First-principles data

With DFT-r2SCAN, we obtain for a neutral chromium-on-aluminum antisite defect (Cr_Al) (12-fold site) in Ta3CrAl2C2 (space group P3m1) (32-atom cell) an average DOS within approximately ±0.4 eV of the Fermi level of 0.412 states/eV per atom, a spin polarization P close to the Fermi level of 16.76 %, a net magnetic moment of the simulation cell (spin only) of 11.53 μ_B and a maximum atom-resolved spin moment of 3.397 μ_B. Calculations on nickel incorporated on the ruthenium sublattice (Ni_Ru) in Sr2RuNbO6 (space group Fm-3m) (1 in 4) with DFT-PBEsol yield an average DOS within approximately ±0.4 eV of the Fermi level of 0.383 states/eV per atom, a spin polarization P close to the Fermi level of -13.64 %, a net magnetic moment of the simulation cell (spin only) of 3.419 μ_B and a maximum atom-resolved spin moment of 1.579 μ_B. Calculations on cadmium incorporated on the antimony sublattice (Cd_Sb) (4-fold site) in Sr2Pd4PSb3 (space group P-4m2) (1 in 12) with r2SCAN+SOC yield an average DOS within approximately ±0.4 eV of the Fermi level of 0.467 states/eV per atom. Calculations on a neutral Ti vacancy (next to 8 Al, 1 Ta and 3 Ti) in Ti5TaAl6 (space group Cmmm) (36-atom cell) with DFT (LDA) yield an average DOS within approximately ±0.4 eV of the Fermi level of 0.845 states/eV per atom. With rVV10, we obtain for a neutral germanium-site vacancy (V_Ge) (site 1 of 3) in Ge3Sb2Se2Te4 (space group Cm) (33-atom cell) an average DOS within approximately ±0.4 eV of the Fermi level of 0.342 states/eV per atom. Calculations on a neutral niobium-site vacancy (V_Nb) (site 2 of 2) in Nb2WMoSe8 (space group P3m1) (36-atom cell) with rMS-RPBEl yield an average DOS within approximately ±0.4 eV of the Fermi level of 0.371 states/eV per atom. With r2SCAN+D3(BJ)-ATM, we obtain for a neutral O interstitial in PtSTe (space group C2/m) (36-atom cell) an average DOS within approximately ±0.4 eV of the Fermi level of 0.212 states/eV per atom. With DFT-r2SCAN, we obtain for CaLaAl2Si2 (space group C2/m) an average DOS within approximately ±0.4 eV of the Fermi level of 0.412 states/eV per atom, a G_VRH of 49.58 GPa, an E_Hill of 119.4 GPa, a Poisson's ratio (Voigt–Reuss–Hill average) of 0.204, an aggregate compressional wave velocity V_P of 6.161 km/s and a speed of sound (shear waves, polycrystal) of 3.757 km/s. With optB88-vdW, we obtain for iodine incorporated on the tellurium sublattice (I_Te) in Nb3Te (space group Pm-3n) (1 in 8) an average DOS within approximately ±0.4 eV of the Fermi level of 0.571 states/eV per atom. With DFT-r2SCAN, we obtain for Sc2Mo2C3 (space group P-1) an average DOS within approximately ±0.4 eV of the Fermi level of 0.365 states/eV per atom. Calculations on silver incorporated on the rhodium sublattice (Ag_Rh) (site 5 of 7) in RhCo (space group P3m1) (14.3% Ag) with v2-sregTM yield an average DOS within approximately ±0.4 eV of the Fermi level of 1.155 states/eV per atom, a spin polarization P close to the Fermi level of -27.03 %, a net magnetic moment of the simulation cell (spin only) of 14.76 μ_B and a maximum atom-resolved spin moment of 1.995 μ_B. Calculations on Cu3In (space group P63/mmc) with DFT-HSE06 yield an average DOS within approximately ±0.4 eV of the Fermi level of 0.238 states/eV per atom. Calculations on a neutral Mg vacancy in Mg3Y3IrPt2 (space group P31m) (27-atom cell) with DFT-r2SCAN yield an average DOS within approximately ±0.4 eV of the Fermi level of 0.601 states/eV per atom. Calculations on a neutral germanium-site vacancy (V_Ge) (site 2 of 4) in CoNi7Ge4 (space group Pm) (24-atom cell) with DFT-r2SCAN yield an average DOS within approximately ±0.4 eV of the Fermi level of 0.703 states/eV per atom. Calculations on a neutral Sr interstitial in Sr5InGa5 (space group P-6m2) (33-atom cell) with r2SCAN+SOC yield an average DOS within approximately ±0.4 eV of the Fermi level of 0.446 states/eV per atom. With rVV10, we obtain for Ge2MnTe4 (space group R-3m) an average DOS within approximately ±0.4 eV of the Fermi level of 0.487 states/eV per atom, a spin polarization P close to the Fermi level of 17.91 % and a maximum atom-resolved spin moment of 3.487 μ_B. Calculations on Zn substituting for Al in Nb2Al (space group I4/mcm) (1 in 16) with DFT-PBEsol yield an average DOS within approximately ±0.4 eV of the Fermi level of 0.716 states/eV per atom. With LDA+SOC, we obtain for a (010)-oriented surface of SrPt2As2 (space group P21/c) (8.9 Å film) an average DOS within approximately ±0.4 eV of the Fermi level of 0.483 states/eV per atom. With DFT-r2SCAN, we obtain for IrCo (space group R3m) (remark: not the ground state) an average DOS within approximately ±0.4 eV of the Fermi level of 1.052 states/eV per atom, a spin polarization P close to the Fermi level of -34.58 % and a maximum atom-resolved spin moment of 2.023 μ_B. With DFT-r2SCAN, we obtain for a neutral H interstitial in WTi2C2Si (space group P3m1) (48-atom cell) an average DOS within approximately ±0.4 eV of the Fermi level of 0.369 states/eV per atom. Calculations on Y6P5As (space group C2/m) with GAM yield an average DOS within approximately ±0.4 eV of the Fermi level of 0.121 states/eV per atom. With DFT-r2SCAN, we obtain for a neutral iron-site vacancy (V_Fe) (site 2 of 4) in Ti3Fe8Pt (space group P3m1) (36-atom cell) (remark: doubtful) an average DOS within approximately ±0.4 eV of the Fermi level of 0.732 states/eV per atom, a spin polarization P close to the Fermi level of -32.22 %, a net magnetic moment of the simulation cell (spin only) of 46.8 μ_B and a maximum atom-resolved spin moment of 2.752 μ_B. With r2SCAN+SOC, we obtain for a neutral lanthanum-site vacancy (V_La) in LaNi4Si (space group Cmmm) (36-atom cell) an average DOS within approximately ±0.4 eV of the Fermi level of 0.630 states/eV per atom. With r2SCAN+SOC, we obtain for a neutral Y vacancy in YNi4Sb2 (space group P42/mnm) (28-atom cell) an average DOS within approximately ±0.4 eV of the Fermi level of 0.831 states/eV per atom. With DFT-HSE06, we obtain for a neutral titanium-site vacancy (V_Ti) in ordered Zr0.75Ti0.25N (space group P-1) (32-atom cell) an average DOS within approximately ±0.4 eV of the Fermi level of 0.256 states/eV per atom. With HISS, we obtain for yttrium incorporated on the lanthanum sublattice (Y_La) in La2PdCu3As4 (space group P-4m2) (1 in 8) an average DOS within approximately ±0.4 eV of the Fermi level of 0.206 states/eV per atom. With optB88-vdW, we obtain for a neutral Al-on-Nb antisite in NbAuAl2 (space group P4/mmm) (32-atom cell) an average DOS within approximately ±0.4 eV of the Fermi level of 0.424 states/eV per atom. With LAK, we obtain for CoZnSb (space group F-43m) an average DOS within approximately ±0.4 eV of the Fermi level of 0.723 states/eV per atom. With rev-vdW-DF2, we obtain for cubic perovskite BaMoO3 (space group Pm-3m) an average DOS within approximately ±0.4 eV of the Fermi level of 0.405 states/eV per atom. Calculations on copper incorporated on the platinum sublattice (Cu_Pt) in ZrPt2Ag (space group I4/mmm) (1 in 16) with HSE03 yield an average DOS within approximately ±0.4 eV of the Fermi level of 0.321 states/eV per atom. Calculations on Ga substituting for Ge in BaRh3Ge2 (space group Imma) (1 in 12) with DFT-PBEsol yield an average DOS within approximately ±0.4 eV of the Fermi level of 0.423 states/eV per atom. With WC, we obtain for Mg3La2YAg3 (space group Amm2) an average DOS within approximately ±0.4 eV of the Fermi level of 0.946 states/eV per atom.